The reaction [C2H5O]* + Hf(OtBu)4 → OtBu* + [C2H5O]Hf(OtBu)3 (Hf(OtBu)4 = tetrakis(tert-butoxo)hafnium) at a full inhibitor layer of ethanol (bound by EtOH → C2H5O* + ½ H2; 5.7 per nm²), less one molecule per cell, on clean Ru(0001) surface (surface cell area 1.57 nm²) was studied in optB88-vdW//r2SCAN+rVV10 (remark: not checked against measurements; the separated products may be too high), where its overall reaction energy, separated reactants to separated products equals 0.49 eV.
the reaction MoN(CO)* → Mo(CO)* + N* on Mo(110) was studied in r2SCAN+rVV10//rev-vdW-DF2 (remark: this method puts whole depositions too far uphill), where its reaction energy at infinite separation of the adsorbed species equals 0.47 eV.
Within RPBE//rev-vdW-DF2, the reaction CH3OH* → CH3O* + H* on W(110) (remark: not checked against measurements) is found to have a reaction energy at infinite separation of the adsorbed species of -1.22 eV.
Within optB88-vdW//r2SCAN+rVV10, the reaction O-H* + CoCp2 → O-Co(C5H5)* + CpH (CoCp2 = bis(cyclopentadienyl)cobalt) on amorphous SiO2 with 4.1 OH per nm² (1.45 nm² cell) (remark: not checked against measurements; one patch of a glass that a learned potential made; other bonds change too; the slab has a lower form) is found to have an energy of the adsorbed products relative to the separated reactants of -0.89 eV.
Within optB88-vdW//rev-vdW-DF2, the reaction SiH2N(C(CH3)(NCH(CH3)2))(CH(CH3)2)* → iPr-amd* + SiH2* on Co/Si-terminated CoSi2(110) (iPr-amd: N,N'-diisopropylacetamidinate) (remark: not checked against measurements) is found to have a reaction energy at infinite separation of the adsorbed species of -0.12 eV.
The reaction N-H* + Ru(tmm)(CO)3 → N-Ru(CO)3(tmm·H)* (Ru(tmm)(CO)3 = tricarbonyl(trimethylenemethane)ruthenium) at a full inhibitor layer of acetic acid (bound by AcOH + NH2* → C2H3O2* + NH3; 4.3 per nm²), less one molecule per cell, on amorphous Si₃N₄ film surface with NH₂ and NH site densities of 4.3 and 4.3 nm⁻², respectively (surface cell area 1.16 nm²) was studied in HSE06-D3(BJ)//r2SCAN+rVV10 (remark: not checked against measurements; its edge-sharing tetrahedra may be unusually reactive; one patch of a glass that a learned potential made; the slab has a lower form), where its energy of the adsorbed products relative to the separated reactants equals 0.59 eV.
Within optB88-vdW//rev-vdW-DF2, the reaction cyclo[CH2CHCHCHCHCH]* → C6H6* + H* on Si-terminated Mo3Si(110) (remark: not checked against measurements) is found to have a reaction energy at infinite separation of the adsorbed species of 0.24 eV.
Within r2SCAN+rVV10//rev-vdW-DF2, the reaction ring-C6* → chain-C6* on Ni/Si-terminated NiSi(111) (chain-C6: a chain of bare carbon atoms, ring-C6: a ring of bare carbon atoms) (remark: not checked against measurements; the surface itself rearranges) is found to have a reaction energy at infinite separation of the adsorbed species of 0.64 eV.
The etch step *AlF + HCl(g) → *AlF-Cl + H (on 1 O) (HCl splitting its H-Cl bond) on non-crystalline Al₂O₃ bearing 7.2 fluorine atoms per nm² (at a site with one Al that starts bonded to F at 1.78, O at 1.80, O at 1.88, O at 1.88 and O at 1.88 Å, 1.11 nm² cell) was studied in rev-vdW-DF2//r2SCAN+rVV10 (remark: not checked against measurements; a surface atom is also pulled from its site; one patch of a glass that a learned potential made; one site of one small amorphous model; the surface is metastable, as it has a lower form), where its energy of the product state with respect to the non-interacting reactants equals -1.11 eV.
The ligand transfer F* + Hacac → acac* + HF, which hands acac to a top Hf atom (originally bonded to 5 F and 1 O) on a-HfO₂ with an areal fluorine density of 6.7×10¹⁴ cm⁻² (1.19 nm² supercell) was studied in HSE06-D3(BJ)//r2SCAN+rVV10 (remark: not checked against measurements; one patch of a glass that a learned potential made; the product has a lower form; the surface is metastable, as it has a lower form), where its overall reaction energy, separated reactants to separated products equals 0.22 eV and its desorption energy of the volatile product equals 0.95 eV.
The reaction HfCpCl3 → Hf(C5H5)Cl2* + Cl* (HfCpCl3 = trichloro(cyclopentadienyl)hafnium) on bare Cu(111) (0.88 nm² cell) was studied in rev-vdW-DF2//r2SCAN+rVV10 (remark: not checked against measurements), where its energy of the adsorbed products relative to the separated reactants equals -0.76 eV.
the dissociation of adsorbed MoO(OH)Br₂ into adsorbed MoOBr₂ and OH on Si-terminated hexagonal MoSi₂(101̄1) was studied in optB88-vdW//rev-vdW-DF2 (remark: this method puts whole depositions too far uphill), where its reaction energy at infinite separation of the adsorbed species equals -0.91 eV.
The reaction O-H* + Hf(NEtMe)4 → O-Hf(NEtMe)3* + HNEtMe (first ligand exchange) on 2×1-reconstructed Si(100) with OH and H sharing each dimer and no alternation of the OH side along the row (1.18 nm² supercell) was studied in HSE06-D3(BJ)//r2SCAN+rVV10 with a ωB97M-V cluster correction (remark: not checked against measurements), where its reaction energy ΔE, separated reactants → separated products equals -1.77 eV, its product-complex energy relative to the separated reactants (products adsorbed, not yet desorbed) equals -2.47 eV and its desorption energy of the gas-phase product equals 0.70 eV.
decomposition of surface-bound CN to atomic C and N on the aluminum-terminated (110) facet of Al₃Ta was studied in optB88-vdW//rev-vdW-DF2 (remark: not checked against measurements), where its reaction energy at infinite separation of the adsorbed species equals 0.18 eV.
Within HSE06-D3(BJ)//r2SCAN+rVV10, the etch step *NH2 + *NH → *N + NH3(g) (NH3 forming from NH2 and a neighbouring NH; once the site has reacted with 3 HCl) on clean AlN(101̄0) (0.93 nm² supercell) (remark: not checked against measurements; other bonds change too; the initial surface may have a lower form) is found to have a ΔE_rxn (separated products, best site found) of 3.57 eV.
Within rev-vdW-DF2, the decomposition of surface-bound CF₃ to surface-bound CF₂ and fluorine adatom on Ir(111) (remark: not checked against measurements) is found to have a reaction energy at infinite separation of the adsorbed species of 0.13 eV.
Within rev-vdW-DF2//r2SCAN+rVV10, the reaction MoO2Cl* → MoO2* + Cl* (further dissociation; following MoO2Cl2 → MoO2Cl* + Cl*; the grafted Mo is bonded to two O of the surface) on clean (101) facet of anatase TiO₂ (1.16 nm² supercell) (remark: not checked against measurements) is found to have an E_rxn of 0.08 eV and a reaction energy into the product at the optimal site identified of -0.14 eV.
The etch step *CoCl + *Cl → CoCl2(g) (the Co is an adatom, and takes Cl from the terrace) on Co(0001) with its terrace covered by 7.1 Cl per nm² (0.84 nm² supercell) was studied in RPBE//r2SCAN+rVV10 (remark: not checked against measurements), where its reaction energy with the product kept adsorbed in its lowest-energy geometry found equals -0.21 eV.
The etch step (*Ge)2(*SiBr)GeBr → (*Ge)2GeBr2 + *Si (Br moving from its neighbour; once the site has reacted with 1 Br2) on bare Si0.5Ge0.5(100), with buckled dimers (p(2×2)) (1.22 nm² supercell) was studied in rev-vdW-DF2//r2SCAN+rVV10 (remark: not checked against measurements; one random arrangement of the alloy; other bonds change too), where its reaction energy (to the product, at the best site found) equals 2.17 eV.
Within r2SCAN+rVV10//rev-vdW-DF2, the reaction Si2H6* → SiH3SiH2* + H* on Si-terminated C54-TiSi2(111) precovered with 8.8 Br per nm² (1.36 nm² cell) (remark: not checked against measurements; the surface itself rearranges; the layer rearranges into a higher form than its reference, and a lower one may exist; an adsorbed state may be short-lived; the layer has a lower arrangement that the search missed; the search may have missed a lower arrangement of the layer; may include a further rebuilding of the surface; the layer is metastable) is found to have a reaction energy at infinite separation of the adsorbed species of 0.31 eV.
Within rev-vdW-DF2, the reaction Rh(hfac)(CO)2* + O* → Rh(hfac)(CO)* + CO2* on Rh(211) (hfac: hexafluoroacetylacetonate) (remark: this method puts whole depositions too far uphill) is found to have a reaction energy at infinite separation of the adsorbed species of 0.13 eV.
Within ωB97M-V//r2SCAN+rVV10, the reaction O-H* + HfCl4 → O-HfCl3* + HCl at a full inhibitor layer of acetylacetone (enol) (bound by Hacac + OH* → C5H7O2* + H2O; 3.0 per nm²) on hydroxylated monoclinic ZrO₂ (1̄11) surface with a bridging OH density of 4.5 nm⁻² (surface cell area 1.33 nm²) (remark: not checked against measurements) is found to have an overall reaction energy, separated reactants to separated products of -1.28 eV.
The reaction In(CH3)3(g) + H* → In(CH3)2* + CH4(g) (exchange with a surface group; the molecule's C atom bonds to the surface group's H atom, and the rest of the molecule stays on the surface) at a surface Ga atom on GaN(0001) with adsorbed H (0.75 ML H coverage, 1.05 nm² surface cell) was studied in r2SCAN+rVV10 (remark: not checked against measurements; other bonds change too; the product isn't quite the equation's), where its reaction energy ΔE, separated reactants → separated products equals -0.10 eV, its product-complex energy relative to the separated reactants (products adsorbed, not yet desorbed) equals -0.27 eV and its desorption energy of the gas-phase product equals 0.17 eV.
Within RPBE//rev-vdW-DF2, SiHI₂* ⟶ SiHI* + I* at the Ni-terminated (100) facet of δ-phase Ni₂Si (lattice constants b < a < c) (remark: not checked against measurements) is found to have a reaction energy at infinite separation of the adsorbed species of -0.43 eV.
The ligand transfer F* + Si(CH3)4 → CH3* + SiF(CH3)3, which hands CH3 to a top Al atom (originally bonded to 4 F and 2 O) on non-crystalline AlOF (1.39 nm² supercell) was studied in r2SCAN+rVV10 (remark: not checked against measurements; one site of one small amorphous model; the ligand ends on another atom; the starting site has a lower form), where its overall reaction energy, separated reactants to separated products equals 0.63 eV and its desorption energy of the volatile product equals 0.22 eV.
the reaction NbH3(Cp)* → NbH3* + (Cp)* on Si-terminated NbSi2(10-12) was studied in rev-vdW-DF2 (remark: this method puts whole depositions too far uphill; the surface itself rearranges), where its reaction energy at infinite separation of the adsorbed species equals 1.62 eV.
the reaction Mo((CH3)3CN)2(NH)* → Mo((CH3)3CN)2N* + H* on Mo/N-terminated β-Mo2N(001) was studied in optB88-vdW//rev-vdW-DF2 (remark: this method puts whole depositions too far uphill; the program warned about an electronic state), where its reaction energy at infinite separation of the adsorbed species equals 0.27 eV.
the reaction CHOH* → COH* + H* on Ni(111) was studied in optB88-vdW//rev-vdW-DF2 (remark: not checked against measurements), where its reaction energy at infinite separation of the adsorbed species equals -0.73 eV.
the reaction Al(CH3CH(CH2)CH3)3Cl* + Ti(N(CH3)2)2Cl* → Ti(CH3CH(CH2)CH3)(N(CH3)2)2Cl* + Al(CH3CH(CH2)CH3)2Cl* on Al-terminated Al3Ti(110) was studied in rev-vdW-DF2 (remark: this method puts whole depositions too far uphill), where its reaction energy at infinite separation of the adsorbed species equals 0.03 eV.